The initial uptake of bis(ethylbenzene)molybdenum with no inhibitor on bare molybdenum(110) versus amorphous TiO₂, OH coverage 4.1 nm⁻² (precursor at 10 Pa) was studied in transition-state theory on optB88-vdW//r2SCAN+rVV10 (no better than guessing on published processes) (remark: r2SCAN+rVV10 missed its lab check on sticking probabilities; first steps on ideal surfaces, not a film's selectivity; one patch of a glass that a learned potential made; the limits are for a further step that takes 1 s or no time; this approach missed its lab check on selectivity; uptake on Mo(110) may be too high; uptake on TiO2 may be too low), where its lower limit of log10 of the uptake rate on Mo(110) over that on TiO2 (250 °C) equals 0.0, its lower limit of log10 of the uptake rate on Mo(110) over that on TiO2 (350 °C) equals 0.0, its upper limit of log10 of the uptake rate on Mo(110) over that on TiO2 (250 °C) equals 4.6 and its upper limit of log10 of the uptake rate on Mo(110) over that on TiO2 (350 °C) equals 7.0.